Calculated properties

3C-SiC (#216), Cd atom occupying a C lattice site (Cd$_{\mathrm{C}}$), charge state +1, 3 unpaired electrons, free-carrier scattering neglected, defect concentration 1 × 10²⁰ cm⁻³
functional: PBEsol (partly with r²SCAN force constants) + T-matrix and Boltzmann transport
remark: the same calculation in r2SCAN missed its lab check on dopants that give free carriers; the defect's scattering is probably a little low; leaves out scattering by the defect's spin or reorientation; from a small supercell, whose images affect the defect strongly
⟨τ$_{ph}$-def⁻¹⟩ at 2 THz (IFC perturbation only): 0.37 ns⁻¹
⟨τ$_{ph}$-def⁻¹⟩ at 3 THz (IFC perturbation only): 4.6 ns⁻¹
⟨τ$_{ph}$-def⁻¹⟩ at 4 THz (IFC perturbation only): 210 ns⁻¹
⟨τ$_{ph}$-def⁻¹⟩ at 6 THz (IFC perturbation only): 55 ns⁻¹
⟨τ$_{ph}$-def⁻¹⟩ at 8 THz (IFC perturbation only): 160 ns⁻¹
⟨τ$_{ph}$-def⁻¹⟩ at 12 THz (IFC perturbation only): 140 ns⁻¹

InP, H interstitial (H$_{\mathrm{i}}$), net charge +1 per defect, number density 1 x 10^20/cm^3, scattering by free charge carriers excluded
functional: HSE06 (partly with r²SCAN force constants) + T-matrix and Boltzmann transport
remark: the same calculation in r2SCAN missed its lab check on dopants that give free carriers; the defect's scattering is probably a little low; rough, as an atom is too loosely held to be harmonic
⟨τ$_{ph}$-def⁻¹⟩ at 0.5 THz (IFC perturbation only): 0.18 ns⁻¹
⟨τ$_{ph}$-def⁻¹⟩ at 1 THz (IFC perturbation only): 7.9 ns⁻¹
⟨τ$_{ph}$-def⁻¹⟩ at 1.5 THz (IFC perturbation only): 96 ns⁻¹
⟨τ$_{ph}$-def⁻¹⟩ at 2 THz (IFC perturbation only): 45 ns⁻¹
⟨τ$_{ph}$-def⁻¹⟩ at 3 THz (IFC perturbation only): 37 ns⁻¹

cubic diamond (C), Ti interstitial (Ti$_{\mathrm{i}}$), N$_{defect}$ = 1E+20 cm-3, zero defect charge
functional: r²SCAN + T-matrix and Boltzmann transport
remark: this method missed its lab check
⟨τ$_{ph}$-def⁻¹⟩ at 4 THz (IFC perturbation only): 0.44 ns⁻¹
⟨τ$_{ph}$-def⁻¹⟩ at 6 THz (IFC perturbation only): 2.4 ns⁻¹
⟨τ$_{ph}$-def⁻¹⟩ at 8 THz (IFC perturbation only): 8.5 ns⁻¹
⟨τ$_{ph}$-def⁻¹⟩ at 12 THz (IFC perturbation only): 63 ns⁻¹
⟨τ$_{ph}$-def⁻¹⟩ at 16 THz (IFC perturbation only): 230 ns⁻¹
⟨τ$_{ph}$-def⁻¹⟩ at 24 THz (IFC perturbation only): 240 ns⁻¹

cubic AlP, B atom occupying a P lattice site (B$_{\mathrm{P}}$), net charge -2 per defect, number density 1 x 10^20/cm^3, scattering by free charge carriers excluded
functional: r²SCAN + T-matrix and Boltzmann transport
remark: this method missed its lab check on dopants that give free carriers; the defect's scattering is probably a little low
⟨τ$_{ph}$-def⁻¹⟩ at 1 THz (IFC perturbation only): 0.011 ns⁻¹
⟨τ$_{ph}$-def⁻¹⟩ at 1.5 THz (IFC perturbation only): 0.075 ns⁻¹
⟨τ$_{ph}$-def⁻¹⟩ at 2 THz (IFC perturbation only): 0.27 ns⁻¹
⟨τ$_{ph}$-def⁻¹⟩ at 3 THz (IFC perturbation only): 2.0 ns⁻¹
⟨τ$_{ph}$-def⁻¹⟩ at 4 THz (IFC perturbation only): 12 ns⁻¹
⟨τ$_{ph}$-def⁻¹⟩ at 6 THz (IFC perturbation only): 13 ns⁻¹

Si, Pb on a lattice site (Pb$_{\mathrm{Si}}$), N$_{defect}$ = 1E+20 cm-3, zero defect charge
functional: PBEsol (partly with r²SCAN force constants) + T-matrix and Boltzmann transport
remark: the same calculation in r2SCAN missed its lab check
⟨τ$_{ph}$-def⁻¹⟩ at 1 THz (IFC perturbation only): 0.016 ns⁻¹
⟨τ$_{ph}$-def⁻¹⟩ at 1.5 THz (IFC perturbation only): 0.087 ns⁻¹
⟨τ$_{ph}$-def⁻¹⟩ at 2 THz (IFC perturbation only): 0.36 ns⁻¹
⟨τ$_{ph}$-def⁻¹⟩ at 3 THz (IFC perturbation only): 27 ns⁻¹
⟨τ$_{ph}$-def⁻¹⟩ at 4 THz (IFC perturbation only): 68 ns⁻¹
⟨τ$_{ph}$-def⁻¹⟩ at 6 THz (IFC perturbation only): 42 ns⁻¹

c-BAs, Ga atom occupying a B lattice site (Ga$_{\mathrm{B}}$), N$_{defect}$ = 1E+20 cm-3, zero defect charge
functional: PBEsol (partly with r²SCAN force constants) + T-matrix and Boltzmann transport
remark: the same calculation in r2SCAN missed its lab check
⟨τ$_{ph}$-def⁻¹⟩ at 1.5 THz (IFC perturbation only): 0.094 ns⁻¹
⟨τ$_{ph}$-def⁻¹⟩ at 2 THz (IFC perturbation only): 0.33 ns⁻¹
⟨τ$_{ph}$-def⁻¹⟩ at 3 THz (IFC perturbation only): 2.8 ns⁻¹
⟨τ$_{ph}$-def⁻¹⟩ at 4 THz (IFC perturbation only): 45 ns⁻¹
⟨τ$_{ph}$-def⁻¹⟩ at 6 THz (IFC perturbation only): 37 ns⁻¹
⟨τ$_{ph}$-def⁻¹⟩ at 8 THz (IFC perturbation only): 18 ns⁻¹

InAs, Li interstitial (Li$_{\mathrm{i}}$), net charge +1 per defect, number density 1 x 10^20/cm^3, scattering by free charge carriers excluded
functional: HSE06 (partly with r²SCAN force constants) + T-matrix and Boltzmann transport
remark: the same calculation in r2SCAN missed its lab check on dopants that give free carriers; the defect's scattering is probably a little low
⟨τ$_{ph}$-def⁻¹⟩ at 0.5 THz (IFC perturbation only): 0.017 ns⁻¹
⟨τ$_{ph}$-def⁻¹⟩ at 1 THz (IFC perturbation only): 0.56 ns⁻¹
⟨τ$_{ph}$-def⁻¹⟩ at 1.5 THz (IFC perturbation only): 11 ns⁻¹
⟨τ$_{ph}$-def⁻¹⟩ at 2 THz (IFC perturbation only): 42 ns⁻¹

GaN, Zr atom occupying a Ga lattice site (Zr$_{\mathrm{Ga}}$), net charge +1 per defect, number density 1 x 10^20/cm^3, scattering by free charge carriers excluded
functional: PBEsol (partly with r²SCAN force constants) + T-matrix and Boltzmann transport
remark: the same calculation in r2SCAN missed its lab check on dopants that give free carriers; the defect's scattering is probably a little low; from a small supercell, whose images affect the defect strongly
⟨τ$_{ph}$-def⁻¹⟩ at 1 THz (IFC perturbation only): 0.10 ns⁻¹
⟨τ$_{ph}$-def⁻¹⟩ at 1.5 THz (IFC perturbation only): 0.52 ns⁻¹
⟨τ$_{ph}$-def⁻¹⟩ at 2 THz (IFC perturbation only): 1.7 ns⁻¹
⟨τ$_{ph}$-def⁻¹⟩ at 3 THz (IFC perturbation only): 11 ns⁻¹
⟨τ$_{ph}$-def⁻¹⟩ at 4 THz (IFC perturbation only): 38 ns⁻¹
⟨τ$_{ph}$-def⁻¹⟩ at 6 THz (IFC perturbation only): 13 ns⁻¹

ZnO, vanadium atom occupying a Zn lattice site, net charge +3 per defect, number density 1 x 10^20/cm^3, scattering by free charge carriers excluded
functional: r²SCAN + T-matrix and Boltzmann transport
remark: this method missed its lab check on dopants that give free carriers; the defect's scattering is probably a little low; the longest shear waves are probably too slow
⟨τ$_{ph}$-def⁻¹⟩ at 0.5 THz (IFC perturbation only): 0.095 ns⁻¹
⟨τ$_{ph}$-def⁻¹⟩ at 1 THz (IFC perturbation only): 0.95 ns⁻¹

α-Al$_2$O$_3$ (#167), Si atom occupying an Al lattice site (Si$_{\mathrm{Al}}$), net charge +1 per defect, number density 1 x 10^20/cm^3, scattering by free charge carriers excluded
functional: r²SCAN + T-matrix and Boltzmann transport
remark: this method missed its lab check on dopants that give free carriers; the defect's scattering is probably a little low
⟨τ$_{ph}$-def⁻¹⟩ at 2 THz (IFC perturbation only): 0.019 ns⁻¹
⟨τ$_{ph}$-def⁻¹⟩ at 3 THz (IFC perturbation only): 0.13 ns⁻¹
⟨τ$_{ph}$-def⁻¹⟩ at 4 THz (IFC perturbation only): 0.57 ns⁻¹
⟨τ$_{ph}$-def⁻¹⟩ at 6 THz (IFC perturbation only): 7.4 ns⁻¹
⟨τ$_{ph}$-def⁻¹⟩ at 8 THz (IFC perturbation only): 32 ns⁻¹
⟨τ$_{ph}$-def⁻¹⟩ at 12 THz (IFC perturbation only): 55 ns⁻¹

Ge, Li on a lattice site (Li$_{\mathrm{Ge}}$), charge state -1, 2 unpaired electrons, free-carrier scattering neglected, defect concentration 1 × 10²⁰ cm⁻³
functional: HSE06 (partly with r²SCAN force constants) + T-matrix and Boltzmann transport
remark: the same calculation in r2SCAN missed its lab check on dopants that give free carriers; leaves out scattering by the defect's spin or reorientation; rough, as its electronic state depends on the k-points; rough, as an atom is too loosely held to be harmonic
⟨τ$_{ph}$-def⁻¹⟩ at 0.5 THz (IFC perturbation only): 0.35 ns⁻¹
⟨τ$_{ph}$-def⁻¹⟩ at 1 THz (IFC perturbation only): 220 ns⁻¹
⟨τ$_{ph}$-def⁻¹⟩ at 1.5 THz (IFC perturbation only): 79 ns⁻¹
⟨τ$_{ph}$-def⁻¹⟩ at 2 THz (IFC perturbation only): 110 ns⁻¹
⟨τ$_{ph}$-def⁻¹⟩ at 3 THz (IFC perturbation only): 87 ns⁻¹
⟨τ$_{ph}$-def⁻¹⟩ at 4 THz (IFC perturbation only): 180 ns⁻¹

zinc-blende GaP (F-43m), Mo on Ga's site, charge +1, 2 unpaired electrons, no free-carrier scattering, 1e20 defects/cm³
functional: r²SCAN + T-matrix and Boltzmann transport
remark: this method missed its lab check on dopants that give free carriers; the defect's scattering is probably a little low; leaves out scattering by the defect's spin or reorientation
⟨τ$_{ph}$-def⁻¹⟩ at 0.5 THz (IFC perturbation only): 0.0058 ns⁻¹
⟨τ$_{ph}$-def⁻¹⟩ at 1 THz (IFC perturbation only): 0.11 ns⁻¹
⟨τ$_{ph}$-def⁻¹⟩ at 1.5 THz (IFC perturbation only): 0.68 ns⁻¹
⟨τ$_{ph}$-def⁻¹⟩ at 2 THz (IFC perturbation only): 2.9 ns⁻¹
⟨τ$_{ph}$-def⁻¹⟩ at 3 THz (IFC perturbation only): 21 ns⁻¹